RuMnTa₂(110) surface [P4/mmm, No. 123], 6.5 Å thick film by LDA (VWN) -> D(E) averaged from about 0.2 eV below to about 0.2 eV above EF 0.841 states/eV per atom, largest atomic spin magnetic moment 0.000 μ_B
Co₃Fe₂, film with its surfaces parallel to the (0001) planes, ~8 Å slab cut parallel to {111} of the cubic parent structure, with Mn occupying the outermost Co sites by PBEsol+SOC -> D(E) averaged from about 0.2 eV below to about 0.2 eV above EF 1.070 states/eV per atom, largest atomic spin magnetic moment 3.763 μ_B, maximum magnitude of the site-projected orbital moment 0.077 μ_B
BiInTi₄N₂ [P6̄m2, No. 187] by r2SCAN meta-GGA -> D(E) averaged from about 0.2 eV below to about 0.2 eV above EF 0.634 states/eV per atom
Zr₂Sb(100) surface [I4/mmm, No. 139], 10.2 Å thick film by DFT-LDA -> D(E) averaged from about 0.2 eV below to about 0.2 eV above EF 1.106 states/eV per atom
NiSi, film with its surfaces parallel to the (001) planes, roughly 8 Å in thickness, outermost Ni sites occupied by Pt by r2SCAN meta-GGA -> D(E) averaged from about 0.2 eV below to about 0.2 eV above EF 0.350 states/eV per atom
L12 Co₃Ti [Pm3̄m, No. 221] by DFT (PBEsol) -> D(E) averaged from about 0.2 eV below to about 0.2 eV above EF 1.396 states/eV per atom, average Fermi velocity 2.264 10⁵ m/s, degree of spin polarisation around EF -34.69 %, largest atomic spin magnetic moment 0.892 μ_B
AlFeCr₂(110) surface [F4̄3m, No. 216], 4.0 Å thick film by PBEsol+SOC (remark: doubtful) -> D(E) averaged from about 0.2 eV below to about 0.2 eV above EF 0.934 states/eV per atom, largest atomic spin magnetic moment 2.236 μ_B, maximum magnitude of the site-projected orbital moment 0.040 μ_B
RuMnCrSb [F4̄3m, No. 216] by PBEsol+SOC (remark: doubtful) -> D(E) averaged from about 0.2 eV below to about 0.2 eV above EF 0.450 states/eV per atom, largest atomic spin magnetic moment 3.134 μ_B, maximum magnitude of the site-projected orbital moment 0.026 μ_B
PdNi2P [Cmcm], (001) surface, 6.5 Å film by r²SCAN+rVV10 -> D(E) averaged from about 0.2 eV below to about 0.2 eV above EF 0.526 states/eV per atom
Mn₄WNb₅ [P4/mmm, No. 123] by DFT (PBEsol) -> D(E) averaged from about 0.2 eV below to about 0.2 eV above EF 0.592 states/eV per atom, arithmetic mean of the Voigt and Reuss shear moduli 81.40 GPa, VRH-averaged elastic modulus E 219.2 GPa, elastic stiffness c11 407.3 GPa, elastic stiffness c12 159.2 GPa, elastic stiffness c13 145.5 GPa
Au₄PtY₅ [P4/mmm, No. 123] by r²SCAN+SOC -> D(E) averaged from about 0.2 eV below to about 0.2 eV above EF 0.511 states/eV per atom
Ba₂N [R3̄m, No. 166] by DFT-LDA -> D(E) averaged from about 0.2 eV below to about 0.2 eV above EF 0.671 states/eV per atom, average Fermi velocity 2.735 10⁵ m/s